Simulation summary

Calculations on In4SeS3 (Pm) with PET-MAD-S 1.6 (machine-learned potential) (remark: doubtful: it relaxed to a cell whose proportions differ from the given one's by over 8%) yield an enthalpy of formation of -0.69 eV atom⁻¹. Calculations on In4AlGaN3P3 (P3m1) with PET-OMat-S (machine-learned potential) yield an enthalpy of formation of -0.11 eV atom⁻¹. Calculations on CaPd2As2 (I4/mmm) with DFT-PBEsol (remark: doubtful: it includes the strain energy of another functional's geometry) yield an enthalpy of formation of -0.74 eV atom⁻¹. Calculations on InGaSSe (P3m1) with PBE+D4 (remark: doubtful: it includes the strain energy of another functional's geometry) yield an enthalpy of formation of -0.57 eV atom⁻¹.